formula; space group; method; formation energy per atom [eV atom⁻¹]; measured
HgS; P3121; PBEsol; -0.1; formation enthalpy = -58.2 kJ/mol, or -0.302 eV/atom (α (cinnabar), 298 K)
W3Re; P42/mmc; PBE; 0.1; -